PBEsol predicts that Ag₂Au₂La (I4/mmm, no. 139) has a density of electronic states g(E) within roughly 0.2 eV on either side of the Fermi level of 0.411 states/eV per atom.
r2SCAN gives a (010) film of Ag3O4 (about 9 Å thick, with N for the outermost O) a density of electronic states g(E) within roughly 0.2 eV on either side of the Fermi level of 0.360 states/eV per atom.
vdW-DF-cx predicts that the (10-11) surface plane of dihafnium sulfide (Hf₂S) (P6₃/mmc, no. 194) (11.2 Å thick) has a density of electronic states g(E) within roughly 0.2 eV on either side of the Fermi level of 0.678 states/eV per atom.
HSE06 predicts that the (100) surface of Sc3GeN (P4/mbm) (9.1 Å film) has a density of electronic states g(E) within roughly 0.2 eV on either side of the Fermi level of 0.623 states/eV per atom.
HISS predicts that a film, in (001) orientation, of PdIrHf₂ (film thickness ~9 Å, plane indexed on the ordered lattice, Rh replacing the outermost Ir atoms) has a density of electronic states g(E) within roughly 0.2 eV on either side of the Fermi level of 0.520 states/eV per atom.
r2SCAN gives the (1 0 0) surface plane of AlCu₂Ni (I4/mmm, no. 139) (7.0 Å thick) a density of electronic states g(E) within roughly 0.2 eV on either side of the Fermi level of 0.424 states/eV per atom.
r2SCAN gives the (0001) surface plane of Ag₃Te (P6₃/mmc, no. 194) (7.1 Å thick) a density of electronic states g(E) within roughly 0.2 eV on either side of the Fermi level of 0.273 states/eV per atom.
r2SCAN predicts that a (110) film of NiAu2Zn (about 8 Å thick, with Pd for the outermost Au) (remark: doubtful) has a density of electronic states g(E) within roughly 0.2 eV on either side of the Fermi level of 0.551 states/eV per atom.
vdW-DF2 gives the (1 0 0) surface plane of MoHfGe (Pnma, no. 62) (10.4 Å thick) a density of electronic states g(E) within roughly 0.2 eV on either side of the Fermi level of 0.614 states/eV per atom.
WC predicts that Zr2WGe2 (P4/mbm) has a density of electronic states g(E) within roughly 0.2 eV on either side of the Fermi level of 0.312 states/eV per atom.
SCAN+rVV10 predicts that the (11-20) surface plane of Ni₂PtSi₄ (R-3m, no. 166) (3.7 Å thick) (remark: doubtful) has a density of electronic states g(E) within roughly 0.2 eV on either side of the Fermi level of 0.636 states/eV per atom.
HSE06 gives AgPd₂Zr (P4/mmm, no. 123) a density of electronic states g(E) within roughly 0.2 eV on either side of the Fermi level of 0.246 states/eV per atom and an average band velocity magnitude at EF of 8.201 10⁵ m/s.